{"compound": "zinc blende CSi", "system": "Sc_C, charge +1, Sc relaxed off the site, like an interstitial beside a vacancy", "method": "r²SCAN", "displacement of Sc from the lattice site [Å]": 1.35}
{"compound": "diamond cubic Si", "space_group": "#227", "system": "Sc_Si, charge +1, Sc relaxed off the site", "method": "r²SCAN", "remark": "rough, as its electronic state depends on the k-points", "displacement of Sc from the lattice site [Å]": 0.68}